According to PBEsol, Ga_{Si} in wurtzite-kesterite CZSiS (site fraction 1/4) has a substitution energy of 0.36 eV.
At the SevenNet-l3i5 (machine-learned potential) level, Ga substituting for Sn (site 3 of 3) in ScFe6Sn6 [P6/mmm] (1 in 18) shows a substitution energy of -0.11 eV.
At the r²SCAN level, P_{S} (site 2 of 4) in NbWV2S8 [Imm2, #44] (site fraction 1/16) (remark: doubtful: it includes the strain energy of another functional's geometry) shows a substitution energy of 1.38 eV.
At the r²SCAN+SOC level, Zr_{Ti} (site 3 of 3) in HfNbTi3C5 [R3m, #160] (site fraction 1/12) (remark: doubtful: it includes the strain energy of another functional's geometry) shows a substitution energy of 0.29 eV.